Computed values

Within B2GP-PLYP-D3(BJ)//ωB97X-D3(BJ), gaseous PCl2(OEt) (name: dichloro(ethoxy)phosphine) (remark: not checked against measurements) is found to have a vertical ionization energy of 10.02 eV, an adiabatic ionization energy of 9.11 eV, an adiabatic electron affinity of 0.84 eV and an anion vertical detachment energy of 3.08 eV.
gaseous Ga(OH)3 (name: trihydroxogallium) was studied in r2SCAN-D4//ωB97X-D3(BJ) (remark: not checked against measurements), where its vertical ionization energy equals 10.87 eV, its adiabatic ionization energy equals 10.52 eV, its adiabatic electron affinity equals 0.68 eV and its anion vertical detachment energy equals 1.99 eV.
gaseous HfFCl3 (name: trichlorofluorohafnium) was studied in CCSD(T)//ωB97X-D3(BJ) (remark: not checked against measurements), where its vertical ionization energy equals 12.15 eV, its adiabatic ionization energy equals 11.60 eV, its vertical electron affinity equals 0.10 eV, its adiabatic electron affinity equals 1.00 eV and its anion vertical detachment energy equals 2.29 eV.
gaseous Ti(iPr)(OMe)3 (name: isopropyltrimethoxotitanium) was studied in ωB97M-V//ωB97X-D3(BJ) (remark: not checked against measurements), where its vertical ionization energy equals 8.20 eV, its adiabatic ionization energy equals 7.33 eV, its adiabatic electron affinity equals 0.42 eV and its anion vertical detachment energy equals 1.21 eV.
gaseous Te(CF3)2 (name: bis(trifluoromethyl)tellurium) was studied in B2GP-PLYP-D3(BJ)//ωB97X-D3(BJ) (remark: not checked against measurements), where its vertical ionization energy equals 9.64 eV, its adiabatic ionization energy equals 9.35 eV, its vertical electron affinity equals 0.29 eV, its adiabatic electron affinity equals 1.23 eV and its anion vertical detachment energy equals 3.06 eV.
gaseous Ge(CH2Ph)Cl3 (name: (benzyl)trichlorogermane) was studied in PBE0-D3(BJ)//ωB97X-D3(BJ) (remark: not checked against measurements), where its vertical ionization energy equals 8.91 eV, its adiabatic ionization energy equals 8.61 eV, its adiabatic electron affinity equals 1.44 eV and its anion vertical detachment energy equals 3.18 eV.
Within r2SCAN-D4//ωB97X-D3(BJ), gaseous CH2=CF (name: 1-fluorovinyl radical) (remark: not checked against measurements) is found to have a vertical ionization energy of 10.45 eV, a vertical electron affinity of 0.53 eV and an anion vertical detachment energy of 1.92 eV.
Within B2GP-PLYP-D3(BJ)//ωB97X-D3(BJ), gaseous PFCl (name: chlorofluorophosphorus) (remark: not checked against measurements) is found to have a vertical ionization energy of 8.92 eV, an adiabatic ionization energy of 8.71 eV, a vertical electron affinity of 0.85 eV, an adiabatic electron affinity of 1.12 eV and an anion vertical detachment energy of 1.33 eV.
Within PBE0-D3(BJ)//ωB97X-D3(BJ), gaseous RhS (name: rhodium monosulfide) (remark: not checked against measurements) is found to have a vertical ionization energy of 8.28 eV, an adiabatic ionization energy of 8.24 eV, a vertical electron affinity of 1.65 eV, an adiabatic electron affinity of 1.67 eV and an anion vertical detachment energy of 1.69 eV.
Within r2SCAN-D4//ωB97X-D3(BJ), gaseous Mo(PF3) (name: (trifluorophosphine)molybdenum) (remark: not checked against measurements; a ground state's spin is unsure) is found to have a vertical ionization energy of 6.88 eV, an adiabatic ionization energy of 6.33 eV, a vertical electron affinity of 0.78 eV, an adiabatic electron affinity of 0.87 eV and an anion vertical detachment energy of 0.94 eV.
gaseous As(SH)2 (name: bis(sulfanyl)arsenic) was studied in r2SCAN-D4//ωB97X-D3(BJ) (remark: not checked against measurements), where its vertical ionization energy equals 7.51 eV, its adiabatic ionization energy equals 7.41 eV, its vertical electron affinity equals 0.86 eV, its adiabatic electron affinity equals 1.66 eV and its anion vertical detachment energy equals 1.94 eV.
gaseous Rh(NH2)3 (name: triamidorhodium) was studied in CCSD(T)//ωB97X-D3(BJ) (remark: not checked against measurements), where its vertical ionization energy equals 7.90 eV, its adiabatic ionization energy equals 7.93 eV, its adiabatic electron affinity equals 0.63 eV and its anion vertical detachment energy equals 1.68 eV.
gaseous TaCl4(O2CH) (name: tetrachloro(formato)tantalum) was studied in r2SCAN-D4//ωB97X-D3(BJ) (remark: not checked against measurements), where its vertical ionization energy equals 10.51 eV, its adiabatic ionization energy equals 10.06 eV, its vertical electron affinity equals 2.06 eV, its adiabatic electron affinity equals 2.31 eV and its anion vertical detachment energy equals 2.56 eV.
gaseous TaH4 (name: tantalum tetrahydride) was studied in PBE0-D3(BJ)//ωB97X-D3(BJ) (remark: not checked against measurements), where its vertical ionization energy equals 7.91 eV, its adiabatic ionization energy equals 7.89 eV, its vertical electron affinity equals 1.16 eV, its adiabatic electron affinity equals 1.29 eV and its anion vertical detachment energy equals 1.42 eV.
Within CCSD(T)//ωB97X-D3(BJ), gaseous IMe (name: 1,3-dimethylimidazol-2-ylidene) is found to have a vertical ionization energy of 8.19 eV and an adiabatic ionization energy of 7.80 eV.
Within B2GP-PLYP-D3(BJ)//ωB97X-D3(BJ), gaseous Mo(dmae)2 (name: bis(2-dimethylaminoethoxo)molybdenum) (remark: not checked against measurements; a ground state's spin is unsure) is found to have a vertical ionization energy of 5.28 eV and an adiabatic ionization energy of 4.62 eV.
gaseous ZnBrI (name: bromoiodozinc) was studied in ωB97M-V//ωB97X-D3(BJ), where its vertical ionization energy equals 9.96 eV.
gaseous AsI (name: arsenic monoiodide) was studied in CCSD(T)//ωB97X-D3(BJ) (remark: not checked against measurements), where its vertical ionization energy equals 8.37 eV, its adiabatic ionization energy equals 8.38 eV and its adiabatic electron affinity equals 1.50 eV.
gaseous SeO2Cl (name: chlorodioxoselenium) was studied in CCSD(T)//ωB97X-D3(BJ) (remark: not checked against measurements), where its vertical ionization energy equals 11.36 eV, its adiabatic ionization energy (the cation is rearranged) equals 9.62 eV, its vertical electron affinity equals 3.98 eV and its anion vertical detachment energy equals 4.83 eV.
Within ωB97M-V//ωB97X-D3(BJ), gaseous YH2 (name: yttrium dihydride) (remark: not checked against measurements) is found to have a vertical ionization energy of 6.21 eV, an adiabatic ionization energy of 6.14 eV, a vertical electron affinity of 0.76 eV, an adiabatic electron affinity of 0.82 eV and an anion vertical detachment energy of 0.84 eV.
Within PBE0-D3(BJ)//ωB97X-D3(BJ), gaseous SiH3(NC4H8) (name: (pyrrolidino)silane) (remark: not checked against measurements) is found to have a vertical ionization energy of 8.22 eV and an adiabatic ionization energy of 7.60 eV.
gaseous BF3(PMe3) (name: trifluoro(trimethylphosphine)boron) was studied in r2SCAN-D4//ωB97X-D3(BJ) (remark: not checked against measurements), where its vertical ionization energy equals 9.74 eV and its adiabatic ionization energy (the cation is in loosely held pieces) equals 8.14 eV.
Within PBE0-D3(BJ)//ωB97X-D3(BJ), gaseous MoBr2(CO) (name: dibromo(carbonyl)molybdenum) (remark: not checked against measurements) is found to have a vertical ionization energy of 8.45 eV, an adiabatic ionization energy of 8.07 eV, a vertical electron affinity of 2.21 eV, an adiabatic electron affinity of 2.53 eV and an anion vertical detachment energy of 2.78 eV.
Within CCSD(T)//ωB97X-D3(BJ), gaseous MoCl5 (name: molybdenum pentachloride) (remark: not checked against measurements; a large triples correction) is found to have a vertical ionization energy of 9.17 eV.
Within B2GP-PLYP-D3(BJ)//ωB97X-D3(BJ), gaseous TaClBr2 (name: dibromochlorotantalum) (remark: not checked against measurements; a ground state's spin is unsure) is found to have a vertical ionization energy of 7.42 eV, an adiabatic ionization energy of 7.20 eV, a vertical electron affinity of 1.31 eV and an adiabatic electron affinity of 1.50 eV.
Within CCSD(T)//ωB97X-D3(BJ), gaseous Mo(O)Me (name: methyloxomolybdenum) (remark: not checked against measurements) is found to have a vertical ionization energy of 7.70 eV, an adiabatic ionization energy of 7.52 eV and a vertical electron affinity of 1.08 eV.
gaseous SnF4(OH2) (name: aquatetrafluorotin) was studied in r2SCAN-D4//ωB97X-D3(BJ) (remark: not checked against measurements), where its vertical ionization energy equals 12.74 eV, its vertical electron affinity equals 0.86 eV, its adiabatic electron affinity (the anion is in loosely held pieces) equals 2.30 eV and its anion vertical detachment energy (the anion is in loosely held pieces) equals 4.43 eV.
Within ωB97M-V//ωB97X-D3(BJ), gaseous RuO2Br (name: bromodioxoruthenium) (remark: not checked against measurements) is found to have a vertical ionization energy of 10.41 eV, a vertical electron affinity of 3.26 eV, an adiabatic electron affinity of 3.52 eV and an anion vertical detachment energy of 3.68 eV.
Within PBE0-D3(BJ)//ωB97X-D3(BJ), gaseous Ag(PMe3) (name: (trimethylphosphine)silver) (remark: not checked against measurements) is found to have a vertical ionization energy of 5.18 eV, an adiabatic ionization energy of 5.10 eV, a vertical electron affinity of 0.04 eV, an adiabatic electron affinity (the anion is in loosely held pieces) of 0.87 eV and an anion vertical detachment energy (the anion is in loosely held pieces) of 1.31 eV.
Within r2SCAN-D4//ωB97X-D3(BJ), gaseous InMe3 (name: trimethylindium (TMIn)) (remark: not checked against measurements) is found to have a vertical ionization energy of 8.68 eV, an adiabatic ionization energy of 7.78 eV, an adiabatic electron affinity of 0.34 eV and an anion vertical detachment energy of 1.01 eV.
gaseous OEt (name: ethoxyl radical) was studied in ωB97M-V//ωB97X-D3(BJ) (remark: not checked against measurements; a structure keeps a stray imaginary mode), where its vertical ionization energy equals 10.34 eV, its adiabatic ionization energy (the cation is rearranged) equals 6.28 eV and its vertical electron affinity equals 1.40 eV.
gaseous SiF3(acac) (name: (acetylacetonato)trifluorosilane) was studied in PBE0-D3(BJ)//ωB97X-D3(BJ) (remark: not checked against measurements), where its vertical ionization energy equals 9.94 eV, its adiabatic ionization energy (the cation is rearranged) equals 9.26 eV, its vertical electron affinity equals 0.81 eV, its adiabatic electron affinity equals 1.25 eV and its anion vertical detachment energy equals 1.66 eV.